compound & symmetry & system & functional & remark & result \\
\hline
β-gallium(III) oxide & C2/m & Mo$_{\mathrm{Ga}}$ center, charge +2, spin 1/2, on the Ga site with 6 O at a mean 2.00 Å, about Cs symmetry, nucleus: Mo with 6 O at 1.90 to 2.09 Å, part of the defect and with the most spin & PBEsol on HSE06 geometries & - & integrated spin magnetization in the atom's Voronoi volume 0.762 electrons \\
bare Mo(110) slab & - & N atom (bonded to 2 C and Ta, and to Mo of the surface; one of 2 alike) of intact adsorbed Ta(NtBu)(NEt2)3, at a coverage of 0.65/nm² & RPBE ΔSCF on r2SCAN+rVV10 geometries & not checked against measurements & core-level N 1s binding-energy shift (relative to N bonded to 2 C and Ta in gaseous Ta(NtBu)(NEt2)3, after adding the adsorbate-free surface's work function) -0.05 eV \\
amorphous mixed oxide of indium, gallium and zinc in the atomic proportions 1:3:2 & - & In atom (neighbours O at 2.05, 2.11, 2.13 and 2.22 Å; nearest metal Ga at 3.11 Å; 2.06 Å from the defect) at an O vacancy with one H 2.4 Å away (charge 0; as H on metal; the missing O was bonded to 2 In, 1 Ga and 1 Zn; the metals nearest to the vacant site are In at 2.0 Å, In at 2.1 Å, Ga at 2.2 Å, Zn at 2.5 Å and Zn at 3.6 Å) & DFT (r2SCAN) & a learned potential made the glass; this form is never the stable one in HSE06 & s contribution to the local spin moment in the PAW sphere 0.025 electrons; on-site p spin magnetisation within the PAW radius 0.021 electrons; n$_{d}$↑ − n$_{d}$↓ in the atom's PAW sphere 0.006 electrons \\
cubic Sc2O3 & Ia-3 & N on O's site next to N on O's site, in its lowest form at each charge & DD-r2SCAN & not checked against measurements & (+2/+1) double donor level above the valence band 3.29 eV; rate of change with pressure of E$_{T}$ − E$_{V}$ for the (+2/+1) level -22 meV/GPa; pressure coefficient of E$_{C}$ − ε(+2/+1) 30 meV/GPa \\
SiC & F-43m & in shear on (001) along [100], other stresses relaxed & DFT (r2SCAN) & - & normal strain ε$_{n}$ across the shear plane at γ = 21% 4.1 %; normal strain ε$_{n}$ across the shear plane at γ = 24.5% 5.2 %; normal strain ε$_{n}$ across the shear plane at γ = 28% 6.3 %; normal strain ε$_{n}$ across the shear plane at γ = 31.5% 7.4 %; normal strain ε$_{n}$ across the shear plane at γ = 35% 8.7 %; normal strain ε$_{n}$ across the shear plane at γ = 35.9% 9.5 % \\
Ru(0001) with 0.25 ML of O in hcp hollows, (2×2) & - & band of the rock of CH3 bonded to Pt (mixed with the bend of CH bonded to two C and Pt; 5 modes per cell) at the reacting site after the step Pt(MeCp)Me3 → Pt(MeCp)Me2* + Me*, cell area 1.0 nm² & rev-vdW-DF2 & not checked against measurements; the product may have lower forms & IR band intensity per simulation cell (electric field along the surface normal) 4.5 km/mol \\
amorphous mixed oxide of indium, gallium and zinc in the atomic proportions 1:3:6 & - & O atom (bonded to 1 In and 3 Zn at 1.92 to 2.24 Å), pristine, quenched model 5 & DFT (r2SCAN) & such values missed their lab check; a learned potential made the glass & ¹⁷O quadrupolar coupling constant C_Q -2.19 MHz; asymmetry parameter of the nuclear quadrupole interaction 0.11 \\
the reaction SiHCl3* → SiHCl2* + Cl* on Si-terminated NiSi2(111) precovered with 5.2 CH2CHCH2 per nm² & - & 1.15 nm² cell & RPBE//rev-vdW-DF2 & the layer has a lower arrangement that the search missed; the surface itself rearranges; the search may have missed a lower arrangement of the layer; the barrier may be too low, as DFT didn't follow the whole path & E$_{a}$,app (from the gas-phase reactant) 3.16 eV \\
hydroxylated (0001) surface of α-Al$_{2}$O$_{3}$ with a bridging OH density of 15.3 nm⁻² & - & Ga atom (in Cl5Ga2; bonded to 3 Cl, and to O of the surface) of the adsorbed product of the step O-H* + Ga2Cl6 → O-Ga2Cl5* + HCl, at a coverage of 0.73/nm² & HSE06 ΔSCF on r2SCAN+rVV10 geometries & its lab check passed, but had no case like this; its calibration, in a metal, may not carry over; the product may have lower forms & Ga 2p3/2 BE (vs. E$_{vac}$ of the adsorbate-free surface, one-point calibration to experiment) 1122.28 eV \\
gaseous Pt(CO)2(PMe3) & - & name: dicarbonyl(trimethylphosphine)platinum & ωB97M-V//ωB97X-D3(BJ) & - & Pt 5d AO contribution to the ionized MO (vertical ionization) 31 %; P 3p AO contribution to the ionized MO (vertical ionization) 22 %; C 2p AO contribution to the ionized MO (vertical ionization) 17 %; O 2p AO contribution to the ionized MO (vertical ionization) 11 %; P 3s AO contribution to the ionized MO (vertical ionization) 6 %; C 2s AO contribution to the ionized MO (vertical ionization) 5 % \\
Ta(110) whose terrace holds 0.8 Cl atoms per nm² & - & etch step *Ta + *Cl → TaCl(g) (the Ta is an adatom, and takes Cl from the terrace), 1.23 nm² surface cell & r2SCAN+rVV10 & not checked against measurements & E$_{rxn}$ to the adsorbed product state 0.61 eV; E$_{rxn}$ to the adsorbed product (lowest-energy configuration found) 0.48 eV \\
amorphous mixed oxide of indium, gallium and zinc in the atomic proportions 1:2:1 & - & O atom (bonded to 2 In and 1 Zn; 3.02 Å from the defect) at an O vacancy holding one H (charge -1; as H on metal; the missing O was bonded to 1 In and 2 Ga; nearest metals Ga at 1.9 Å, In at 2.0 Å, Ga at 2.5 Å, Zn at 2.7 Å and In at 3.1 Å) & DFT (r2SCAN) & not checked against measurements; a learned potential made the glass; metals trap two of the electrons, and in HSE06 such forms are almost never as stable as charge +1; includes a lasting rearrangement of the glass; without the cell's charged background, about 0.2 eV higher per unit of positive charge; with the core hole its sign may differ & initial-state ΔBE(O 1s) vs. the O mean in the defect-free film -0.41 eV; initial-state O 1s core-level binding energy shift relative to the same atom in the defect-free structure 0.01 eV \\
boron arsenide & F$\bar{4}$3m & constant hydrostatic P = 4 GPa, tension ∥ [111], other σ$_{ij}$ relaxed, σ and ε referenced to the state under P alone & HSE06 on r2SCAN geometries & on a coarse k-mesh that may miss the band edges & energy gap E$_{g}$ at the strain of maximum r2SCAN stress 0.96 eV \\
amorphous InZnO_x (In/Zn = 2/1) & - & O atom (bonded to 2 In and 2 Zn; 3.43 Å from the defect) at interstitial H (charge -1; as a hydroxyl; nearest metals Zn at 2.4 Å, Zn at 2.5 Å, Zn at 2.5 Å, Zn at 2.6 Å and In at 3.0 Å) & DFT (r2SCAN) & such values missed their lab check; a learned potential made the glass; it may ionize in a larger cell; metals trap two of the electrons, and in HSE06 such forms are almost never as stable as charge +1 & ¹⁷O quadrupolar coupling constant C_Q 1.28 MHz; asymmetry parameter of the nuclear quadrupole interaction 0.73 \\
dissociation of Si$_{2}$Cl$_{6}$* into SiCl$_{2}$SiCl$_{3}$* and Cl* on the Si-terminated TaSi$_{2}$(10$\bar{1}$2) surface precovered with 11.8 Si atoms/nm² & - & surface cell area 1.53 nm² & RPBE//rev-vdW-DF2 & - & E$_{a}$,app (from the gas-phase reactant) 1.57 eV; E$_{TS}$(covered) − E$_{TS}$(clean), both relative to the gas phase 0.42 eV \\
the aqueous cleavage of the Ge-H bond of GeH3-H by OH⁻ with N(CH3)4⁺ & - & 3 further explicit waters, etchant at 1 mol/L, its parts already together, associative path & ωB97M-V/C-PCM//B3LYP-D4 & this method missed its lab check; the change with temperature is unreliable; rough, as its top isn't a saddle; ωB97M-V's barriers for Ge and SiGe are far above those from measured etch rates & lg(k/s⁻¹) per bond from Eyring theory at 80 °C and c(preassociated etchant) = 1 mol/L -4.9 \\
single N atom inserted into amorphous Ru$_{37}$Ta$_{37}$N$_{26}$ & - & no ZPVE, mean of per-cell values & PBEsol on rescaled r2SCAN geometries & not checked against measurements; exchange with the host's own atoms wasn't searched, and may be easier; for H in metallic glasses such barriers are mostly above the measured ones; a learned potential made the glass & per-atom activation energy of the permeation coefficient with N$_{2}$ gas as the reference state 0.71 eV; energy barrier to diffusion E$_{diff}$ 2.10 eV \\
regular Ga-O bond in the near-interface region of SiO$_{2}$ on the polar surfaces of GaN & - & 0.0 Å into the GaN from interface 1, the Ga face, (0001), of GaN against SiO2, total charge 0, reaction: among the atoms of Ga-O + HF, a step that breaks Ga-O, Ga-F and O-H and forms Ga-F, Ga-O and O-H & DFT (r2SCAN) & one path at one site in one model; a more direct path may be much lower; may include a change elsewhere in the stack; not checked against measurements & ΔE‡ (forward) 0.47 eV; reverse energy barrier 1.13 eV \\
neighbouring pair of O_Te substitutions in the same Te sublayer of a free-standing 2H-MoTe$_{2}$ monolayer & - & - & rev-vdW-DF2 & a lower bound, as the guest's own compounds aren't counted; not checked against measurements & E$_{form}$ of the neutral defect, Mo-rich, O reference: O$_{2}$ gas -4.30 eV; E$_{form}$ of the neutral defect, Te-rich, O reference: O$_{2}$ gas -3.77 eV \\
O_i close to the Si(001)–Si$_{4}$O$_{5}$N$_{2}$ boundary & - & 2.7 Å into the amorphous Si4O5N2 from interface 1, bonded to 1 N + 1 Si at charge 0, bonded to 2 Si at charge -2, Fermi level at the VBM of Si, against O2 molecules & hybrid DFT (HSE06) & one site in one model; not checked against measurements & E$_{form}$(q = 0) 0.20 eV; E$_{form}$(q = -2) 1.22 eV \\
oxygen vacancy with incorporated nitrogen near the interface between amorphous HfO$_{2}$ and the amorphous SiO$_{2}$ beneath it & - & 1.2 angstroms inside the HfO$_{2}$ (amorphous) from interface 1 & DFT (r2SCAN) & one site in one model; shallow levels aren't counted; the passivant doesn't stay bonded at the defect; includes a wider rearrangement of the stack; a more oxidized form may be more stable & q(E$_{F}$ = E$_{VBM}$), a-HfO$_{2}$ 5 e; defect charge state with the Fermi level at the conduction band edge of amorphous HfO$_{2}$ -1 e \\
gallium(III) arsenide & - & Cl$_{\mathrm{i}}$ center, +1 charge state, excluding phonon scattering by free carriers & HSE06 (partly with r2SCAN force constants) + T-matrix and Boltzmann transport & the same calculation in r2SCAN missed its lab check on dopants that give free carriers; the defect's scattering is probably a little low; from a small supercell, whose images affect the defect strongly; rough, as an atom is too loosely held to be harmonic & defect concentration for a 10% reduction in lattice thermal conductivity at 300 K 7e+18 per cm³; defect concentration for a 50% reduction in lattice thermal conductivity at 300 K 1.2e+20 per cm³ \\
rutile GeO2 & P42/mnm & vacancy on O's site, neutral, 1e20 defects/cm³, averaged over directions & PBEsol (partly with r2SCAN force constants) + T-matrix and Boltzmann transport & the same calculation in r2SCAN missed its lab check; a lower structure may have been missed; this charge state may not be the stable one & lattice thermal conductivity reduction at 300 K 32 %; added lattice thermal resistivity Δ(1/κ$_{L}$) at 300 K 10 m K/kW \\
Si(111) with a full OH monolayer on the surface Si atoms, after 2.6 nm⁻² of the OH have been replaced by Cl & - & 1.15 nm² surface cell & r2SCAN+rVV10 & from a provisional projection & average ICOHP of the Cl-Si bonds for added Cl coordinated to 1 Si -6.66 eV; mean BO(Cl–Si) by ICOBI, added Cl bonded to 1 Si 0.85 \\
gaseous Ge(OAc)2 & - & name: bis(acetato)germanium & binary-encounter-Bethe (BEB) theory on G0W0 levels//ωB97X-D3(BJ) & not checked against measurements & ⟨σ$_{ion}$ v⟩ for Maxwellian electrons at kT_e = 2 eV 3.1e-16 m³/s; ⟨σ$_{ion}$ v⟩ for Maxwellian electrons at kT_e = 3 eV 2.8e-15 m³/s; ⟨σ$_{ion}$ v⟩ for Maxwellian electrons at kT_e = 5 eV 2e-14 m³/s; ⟨σ$_{ion}$ v⟩ for Maxwellian electrons at kT_e = 10 eV 1.1e-13 m³/s \\
Cl substituting for Rh at the Σ3 (111)[1-10] symmetric tilt grain boundary in CsCl-type RhAl & - & substituting on the most compressed Rh site, one solute atom per 0.61 nm² & DFT (r2SCAN) & not checked against measurements & bulk-to-segregation-site energy difference for the solute, substitutional in bulk RhAl as reference (negative = exothermic segregation) -1.97 eV \\
the gas-phase protolysis Pt(CH3)3Cp + HI → Pt(CH3)3I + CpH & - & - & PBE0-D3(BJ)//ωB97X-D3(BJ) & the same calculation in ωB97M-V missed its lab check on activation energies & singlet TS enthalpy relative to isolated reactants (T = 298 K) 52.7 kJ/mol \\
bulk CaF2 & Fm-3m & etch reaction CaF2(s) + HNMe2(g) → CaF(NMe2)(g) + HF(g) & rev-vdW-DF2//r2SCAN+rVV10 & only r2SCAN+rVV10 has a lab check's verdict & net reaction energy per atom removed 5.74 eV \\
ferroelectric orthorhombic (Pca2_1) Hf$_{0.5}$Zr$_{0.5}$O$_{2}$ with 1.56% uncompensated oxygen vacancies (per O site) & - & (001) film, ε$_{xx}$ = ε$_{yy}$ = +2%, single SQS cell (Hf$_{16}$Zr$_{16}$O$_{63}$), lowest unconstrained switching pathway found, 32 f.u. switched & DFT (LDA) & not checked against measurements; the path passes a structure below both polar states; the saddle is unconfirmed; a path that begins at a vacancy wasn't tried & ferroelectric switching barrier 26.8 meV per formula unit \\
the reaction Ir(C2H4)2(Cp)* → Ir(cyclo[CCHCHCHCH])(C2H4)2* + H* on Ir(211) precovered with 7.7 NH per nm² & - & 1.82 nm² cell & optB88-vdW//rev-vdW-DF2 & the same calculation in rev-vdW-DF2 missed its lab check on clean surfaces' barriers; any barrier to entering the layer is left out & E$_{a}$,app (from the gas-phase reactant) -0.46 eV \\
amorphous InZnO_x (In/Zn = 1/5) & - & O atom (bonded to 2 In and 2 Zn; 3.79 Å from the defect) at an O vacancy (charge 0; the missing O was bonded to 1 In and 3 Zn; nearest metals Zn at 1.5 Å, Zn at 2.0 Å, Zn at 2.4 Å, In at 2.5 Å and Zn at 3.1 Å) & DFT (r2SCAN) & not checked against measurements; a learned potential made the glass; with the core hole its sign may differ & initial-state ΔBE(O 1s) vs. the O mean in the defect-free film 0.25 eV; initial-state O 1s core-level binding energy shift relative to the same atom in the defect-free structure 0.10 eV \\
a-InGaZnO (In:Ga:Zn = 4:1:1) with one O atom replaced by F & - & O site originally coordinated by three In atoms at 2.07, 2.10 and 2.23 Å & hybrid DFT (HSE06) & a learned potential made the glass; not checked against measurements; one site in one model; includes a lasting rearrangement of the glass & Fermi level, counted upwards from the conduction band minimum, at which the ion takes two electrons and parts into a neutral O vacancy and a distant ion (charge +1) 0.82 eV \\